monoclinic Bi2Sb3GaTe9 in Cm was studied in LDA, where its density of states within about 0.4 eV of the Fermi level equals 0.201 states/eV per atom.